Computed values

We ran HSE06 on Li2MgF4 in P4122 (temperature: 300) and found that its lattice thermal conductivity in its best direction at 300 K by the Boltzmann equation in HSE06 is 3.99 W/(m K), its mean lattice thermal conductivity with one isotope of each element at 300 K by the Boltzmann equation in HSE06 is 3.86 W/(m K), its share of the heat-carrying phonons' scattering that is by four-phonon collisions at 300 K by the Boltzmann equation in HSE06 is 10.5 %, its free path beyond which half of the heat is carried at 300 K by the Boltzmann equation in HSE06 is 20.2 nm, its lattice thermal conductivity along a at 300 K by the Boltzmann equation in HSE06 is 3.76 W/(m K) and its lattice thermal conductivity along b at 300 K by the Boltzmann equation in HSE06 is 3.76 W/(m K).
We ran HSE06 on YS2 in C2/m and found that its lattice thermal conductivity in its best direction at 300 K by the Boltzmann equation in HSE06 is 9.38 W/(m K).
When LuSnSbO6 in P312 (temperature: 300) is calculated with HSE06, the lattice thermal conductivity in its best direction at 300 K by the Boltzmann equation in HSE06 is 14.35 W/(m K), the mean lattice thermal conductivity with one isotope of each element at 300 K by the Boltzmann equation in HSE06 is 13.60 W/(m K), the share of the heat-carrying phonons' scattering that is by four-phonon collisions at 300 K by the Boltzmann equation in HSE06 is 3.9 %, the free path beyond which half of the heat is carried at 300 K by the Boltzmann equation in HSE06 is 70.3 nm, the lattice thermal conductivity along a at 300 K by the Boltzmann equation in HSE06 is 14.35 W/(m K) and the lattice thermal conductivity along b at 300 K by the Boltzmann equation in HSE06 is 14.35 W/(m K).
We ran HSE06 on GaN (temperature: 300) and found that its lattice thermal conductivity in its best direction at 300 K by the Boltzmann equation in HSE06 is 236.68 W/(m K), its mean lattice thermal conductivity with one isotope of each element at 300 K by the Boltzmann equation in HSE06 is 319.40 W/(m K), its share of the heat-carrying phonons' scattering that is by four-phonon collisions at 300 K by the Boltzmann equation in HSE06 is 5.5 %, its free path beyond which half of the heat is carried at 300 K by the Boltzmann equation in HSE06 is 353.5 nm, its lattice thermal conductivity along a at 300 K by the Boltzmann equation in HSE06 is 236.68 W/(m K) and its lattice thermal conductivity along b at 300 K by the Boltzmann equation in HSE06 is 236.68 W/(m K). Measurements on it find a thermal conductivity of 2 W/(cm K) (single crystal, 1e+18 carriers per cm³, in the basal plane, 298 K, n-type, laser flash).
We ran HSE06 on anosovite-type Ta3N5 and found that its lattice thermal conductivity in its best direction at 300 K by the Boltzmann equation in HSE06 is 17.88 W/(m K).
When Ga3Sr3N5 in P-1, triclinic is calculated with HSE06, the lattice thermal conductivity in its best direction at 300 K by the Boltzmann equation in HSE06 is 4.22 W/(m K).
When crednerite MnCuO2 (temperature: 300) is calculated with HSE06 (remark: without scattering by spins), the lattice thermal conductivity in its best direction at 300 K by the Boltzmann equation in HSE06 is 33.05 W/(m K), the mean lattice thermal conductivity with one isotope of each element at 300 K by the Boltzmann equation in HSE06 is 25.08 W/(m K), the lattice thermal conductivity along a at 300 K by the Boltzmann equation in HSE06 is 9.78 W/(m K), the lattice thermal conductivity along b at 300 K by the Boltzmann equation in HSE06 is 33.05 W/(m K) and the lattice thermal conductivity along c at 300 K by the Boltzmann equation in HSE06 is 30.92 W/(m K).
We ran HSE06 on CrMnF5 in C2/c, monoclinic (temperature: 300) (remark: without scattering by spins) and found that its lattice thermal conductivity in its best direction at 300 K by the Boltzmann equation in HSE06 is 3.16 W/(m K), its mean lattice thermal conductivity with one isotope of each element at 300 K by the Boltzmann equation in HSE06 is 2.24 W/(m K), its lattice thermal conductivity along a at 300 K by the Boltzmann equation in HSE06 is 3.03 W/(m K), its lattice thermal conductivity along b at 300 K by the Boltzmann equation in HSE06 is 1.42 W/(m K) and its lattice thermal conductivity along c at 300 K by the Boltzmann equation in HSE06 is 2.13 W/(m K).
We ran HSE06 on Sc2C3N6 in R-3c, rhombohedral and found that its lattice thermal conductivity in its best direction at 300 K by the Boltzmann equation in HSE06 is 7.27 W/(m K).
We ran HSE06 on TmCuO2 in R-3m and found that its lattice thermal conductivity in its best direction at 300 K by the Boltzmann equation in HSE06 is 33.96 W/(m K).
We ran HSE06 on ScAsO3 in R3m, rhombohedral and found that its lattice thermal conductivity in its best direction at 300 K by the Boltzmann equation in HSE06 is 13.92 W/(m K).
When stannite Cu2ZnGeS4 in I-42m is calculated with HSE06, the lattice thermal conductivity in its best direction at 300 K by the Boltzmann equation in HSE06 is 8.42 W/(m K).
When ErYAl2O6 in Pmc21 is calculated with HSE06, the lattice thermal conductivity in its best direction at 300 K by the Boltzmann equation in HSE06 is 9.37 W/(m K) and the rise in the lattice thermal conductivity in HSE06 at 300 K with one isotope of each element is 0.68 %.
When ThOS in P4/nmm, tetragonal is calculated with HSE06, the lattice thermal conductivity in its best direction at 300 K by the Boltzmann equation in HSE06 is 12.67 W/(m K).
When CuGd3O6 in P-1, triclinic (temperature: 300) is calculated with HSE06 (remark: without scattering by spins), the lattice thermal conductivity in its best direction at 300 K by the Boltzmann equation in HSE06 is 4.13 W/(m K), the mean lattice thermal conductivity with one isotope of each element at 300 K by the Boltzmann equation in HSE06 is 3.61 W/(m K), the lattice thermal conductivity along a at 300 K by the Boltzmann equation in HSE06 is 4.04 W/(m K), the lattice thermal conductivity along b at 300 K by the Boltzmann equation in HSE06 is 3.67 W/(m K) and the lattice thermal conductivity along c at 300 K by the Boltzmann equation in HSE06 is 2.99 W/(m K).
We ran HSE06 on Mg2HgZnS4 in I-42m (temperature: 300) and found that its lattice thermal conductivity in its best direction at 300 K by the Boltzmann equation in HSE06 is 5.57 W/(m K), its mean lattice thermal conductivity with one isotope of each element at 300 K by the Boltzmann equation in HSE06 is 5.06 W/(m K), its share of the heat-carrying phonons' scattering that is by four-phonon collisions at 300 K by the Boltzmann equation in HSE06 is 20.7 %, its free path beyond which half of the heat is carried at 300 K by the Boltzmann equation in HSE06 is 92.4 nm, its lattice thermal conductivity along a at 300 K by the Boltzmann equation in HSE06 is 5.57 W/(m K) and its lattice thermal conductivity along b at 300 K by the Boltzmann equation in HSE06 is 5.57 W/(m K).
We ran HSE06 on Mn3Ni2O8 in C2/m, monoclinic (temperature: 300) (remark: without scattering by spins) and found that its lattice thermal conductivity in its best direction at 300 K by the Boltzmann equation in HSE06 is 31.55 W/(m K), its mean lattice thermal conductivity with one isotope of each element at 300 K by the Boltzmann equation in HSE06 is 26.03 W/(m K), its lattice thermal conductivity along a at 300 K by the Boltzmann equation in HSE06 is 16.24 W/(m K), its lattice thermal conductivity along b at 300 K by the Boltzmann equation in HSE06 is 29.40 W/(m K) and its lattice thermal conductivity along c at 300 K by the Boltzmann equation in HSE06 is 30.91 W/(m K).
When InZnAgTe3 in Cm, monoclinic is calculated with HSE06, the lattice thermal conductivity in its best direction at 300 K by the Boltzmann equation in HSE06 is 3.28 W/(m K).
We ran HSE06 on CoCuSr2N2 in Pmmm, orthorhombic (temperature: 300) (remark: without scattering by spins) and found that its lattice thermal conductivity in its best direction at 300 K by the Boltzmann equation in HSE06 is 31.26 W/(m K), its mean lattice thermal conductivity with one isotope of each element at 300 K by the Boltzmann equation in HSE06 is 20.19 W/(m K), its lattice thermal conductivity along a at 300 K by the Boltzmann equation in HSE06 is 31.26 W/(m K), its lattice thermal conductivity along b at 300 K by the Boltzmann equation in HSE06 is 21.36 W/(m K) and its lattice thermal conductivity along c at 300 K by the Boltzmann equation in HSE06 is 6.88 W/(m K).
When CdGa4As4S in R3m (temperature: 300) is calculated with HSE06, the lattice thermal conductivity in its best direction at 300 K by the Boltzmann equation in HSE06 is 20.37 W/(m K), the mean lattice thermal conductivity with one isotope of each element at 300 K by the Boltzmann equation in HSE06 is 17.39 W/(m K), the share of the heat-carrying phonons' scattering that is by four-phonon collisions at 300 K by the Boltzmann equation in HSE06 is 11.1 %, the free path beyond which half of the heat is carried at 300 K by the Boltzmann equation in HSE06 is 107.8 nm, the lattice thermal conductivity along a at 300 K by the Boltzmann equation in HSE06 is 20.37 W/(m K) and the lattice thermal conductivity along b at 300 K by the Boltzmann equation in HSE06 is 20.37 W/(m K).
When Ga3O3N in R-3m, rhombohedral (temperature: 300) is calculated with HSE06, the lattice thermal conductivity in its best direction at 300 K by the Boltzmann equation in HSE06 is 14.49 W/(m K), the mean lattice thermal conductivity with one isotope of each element at 300 K by the Boltzmann equation in HSE06 is 14.46 W/(m K), the share of the heat-carrying phonons' scattering that is by four-phonon collisions at 300 K by the Boltzmann equation in HSE06 is 9.0 %, the free path beyond which half of the heat is carried at 300 K by the Boltzmann equation in HSE06 is 119.9 nm, the lattice thermal conductivity along a at 300 K by the Boltzmann equation in HSE06 is 14.28 W/(m K) and the lattice thermal conductivity along b at 300 K by the Boltzmann equation in HSE06 is 14.28 W/(m K).
When In2Te2Se in Cc, monoclinic (temperature: 300) is calculated with HSE06, the lattice thermal conductivity in its best direction at 300 K by the Boltzmann equation in HSE06 is 2.30 W/(m K), the mean lattice thermal conductivity with one isotope of each element at 300 K by the Boltzmann equation in HSE06 is 1.84 W/(m K), the share of the heat-carrying phonons' scattering that is by four-phonon collisions at 300 K by the Boltzmann equation in HSE06 is 21.1 %, the free path beyond which half of the heat is carried at 300 K by the Boltzmann equation in HSE06 is 60.9 nm, the lattice thermal conductivity along a at 300 K by the Boltzmann equation in HSE06 is 1.97 W/(m K) and the lattice thermal conductivity along b at 300 K by the Boltzmann equation in HSE06 is 1.50 W/(m K).
We ran HSE06 on TaZn2N3 in Cmc2_1, orthorhombic (temperature: 300) and found that its lattice thermal conductivity in its best direction at 300 K by the Boltzmann equation in HSE06 is 24.01 W/(m K), its mean lattice thermal conductivity with one isotope of each element at 300 K by the Boltzmann equation in HSE06 is 22.76 W/(m K), its share of the heat-carrying phonons' scattering that is by four-phonon collisions at 300 K by the Boltzmann equation in HSE06 is 6.5 %, its free path beyond which half of the heat is carried at 300 K by the Boltzmann equation in HSE06 is 116.7 nm, its lattice thermal conductivity along a at 300 K by the Boltzmann equation in HSE06 is 20.47 W/(m K) and its lattice thermal conductivity along b at 300 K by the Boltzmann equation in HSE06 is 21.11 W/(m K).
When GaIn2Ag3Se6 in C2, monoclinic (temperature: 300) is calculated with HSE06, the lattice thermal conductivity in its best direction at 300 K by the Boltzmann equation in HSE06 is 1.19 W/(m K), the mean lattice thermal conductivity with one isotope of each element at 300 K by the Boltzmann equation in HSE06 is 1.14 W/(m K), the share of the heat-carrying phonons' scattering that is by four-phonon collisions at 300 K by the Boltzmann equation in HSE06 is 24.4 %, the free path beyond which half of the heat is carried at 300 K by the Boltzmann equation in HSE06 is 57.8 nm, the lattice thermal conductivity along a at 300 K by the Boltzmann equation in HSE06 is 1.15 W/(m K) and the lattice thermal conductivity along b at 300 K by the Boltzmann equation in HSE06 is 1.05 W/(m K).
When InHg2CuS4 in I-4, tetragonal (temperature: 300) is calculated with HSE06, the lattice thermal conductivity in its best direction at 300 K by the Boltzmann equation in HSE06 is 1.72 W/(m K), the mean lattice thermal conductivity with one isotope of each element at 300 K by the Boltzmann equation in HSE06 is 1.70 W/(m K), the share of the heat-carrying phonons' scattering that is by four-phonon collisions at 300 K by the Boltzmann equation in HSE06 is 27.8 %, the free path beyond which half of the heat is carried at 300 K by the Boltzmann equation in HSE06 is 67.2 nm, the lattice thermal conductivity along a at 300 K by the Boltzmann equation in HSE06 is 1.72 W/(m K) and the lattice thermal conductivity along b at 300 K by the Boltzmann equation in HSE06 is 1.72 W/(m K).
We ran HSE06 on LaRb3Sb2O6 in P-3m1, trigonal (temperature: 300) and found that its lattice thermal conductivity in its best direction at 300 K by the Boltzmann equation in HSE06 is 1.64 W/(m K), its mean lattice thermal conductivity with one isotope of each element at 300 K by the Boltzmann equation in HSE06 is 1.35 W/(m K), its share of the heat-carrying phonons' scattering that is by four-phonon collisions at 300 K by the Boltzmann equation in HSE06 is 18.8 %, its free path beyond which half of the heat is carried at 300 K by the Boltzmann equation in HSE06 is 13.1 nm, its lattice thermal conductivity along a at 300 K by the Boltzmann equation in HSE06 is 1.64 W/(m K) and its lattice thermal conductivity along b at 300 K by the Boltzmann equation in HSE06 is 1.64 W/(m K).
When PtZnO3 in R-3, rhombohedral is calculated with HSE06, the lattice thermal conductivity in its best direction at 300 K by the Boltzmann equation in HSE06 is 15.48 W/(m K).
When CaSb4O9 in P2/c, monoclinic is calculated with HSE06, the lattice thermal conductivity in its best direction at 300 K by the Boltzmann equation in HSE06 is 3.06 W/(m K).
When PdZnLa2O6 in P2_1/c, monoclinic (temperature: 300) is calculated with HSE06, the lattice thermal conductivity in its best direction at 300 K by the Boltzmann equation in HSE06 is 4.38 W/(m K), the mean lattice thermal conductivity with one isotope of each element at 300 K by the Boltzmann equation in HSE06 is 3.90 W/(m K), the share of the heat-carrying phonons' scattering that is by four-phonon collisions at 300 K by the Boltzmann equation in HSE06 is 5.7 %, the free path beyond which half of the heat is carried at 300 K by the Boltzmann equation in HSE06 is 34.7 nm, the lattice thermal conductivity along a at 300 K by the Boltzmann equation in HSE06 is 4.13 W/(m K) and the lattice thermal conductivity along b at 300 K by the Boltzmann equation in HSE06 is 3.27 W/(m K).
We ran HSE06 on MgHg2ZnSe4 in I-4 (temperature: 300) and found that its lattice thermal conductivity in its best direction at 300 K by the Boltzmann equation in HSE06 is 1.36 W/(m K), its mean lattice thermal conductivity with one isotope of each element at 300 K by the Boltzmann equation in HSE06 is 1.33 W/(m K), its share of the heat-carrying phonons' scattering that is by four-phonon collisions at 300 K by the Boltzmann equation in HSE06 is 29.9 %, its free path beyond which half of the heat is carried at 300 K by the Boltzmann equation in HSE06 is 82.4 nm, its lattice thermal conductivity along a at 300 K by the Boltzmann equation in HSE06 is 1.29 W/(m K) and its lattice thermal conductivity along b at 300 K by the Boltzmann equation in HSE06 is 1.29 W/(m K).
When GaInZnO4 in R3m, rhombohedral (temperature: 300) is calculated with HSE06, the lattice thermal conductivity in its best direction at 300 K by the Boltzmann equation in HSE06 is 25.33 W/(m K), the mean lattice thermal conductivity with one isotope of each element at 300 K by the Boltzmann equation in HSE06 is 23.20 W/(m K), the share of the heat-carrying phonons' scattering that is by four-phonon collisions at 300 K by the Boltzmann equation in HSE06 is 5.0 %, the free path beyond which half of the heat is carried at 300 K by the Boltzmann equation in HSE06 is 132.5 nm, the lattice thermal conductivity along a at 300 K by the Boltzmann equation in HSE06 is 25.33 W/(m K) and the lattice thermal conductivity along b at 300 K by the Boltzmann equation in HSE06 is 25.33 W/(m K).
We ran HSE06 on calcium-ferrite-type Co2CaO4 (temperature: 300) and found that its lattice thermal conductivity in its best direction at 300 K by the Boltzmann equation in HSE06 is 52.17 W/(m K), its mean lattice thermal conductivity with one isotope of each element at 300 K by the Boltzmann equation in HSE06 is 30.30 W/(m K), its share of the heat-carrying phonons' scattering that is by four-phonon collisions at 300 K by the Boltzmann equation in HSE06 is 2.4 %, its free path beyond which half of the heat is carried at 300 K by the Boltzmann equation in HSE06 is 58.8 nm, its lattice thermal conductivity along a at 300 K by the Boltzmann equation in HSE06 is 18.31 W/(m K) and its lattice thermal conductivity along b at 300 K by the Boltzmann equation in HSE06 is 52.17 W/(m K).